Computed values

[BEEF-vdW] AlGaGe2S6 (P312, no. 149) (remark: doubtful: it includes the strain energy of another functional's geometry): energy relative to the composition-weighted average of AlGeS3 and GaGeS3 in their P-31m forms = 1.117 meV atom⁻¹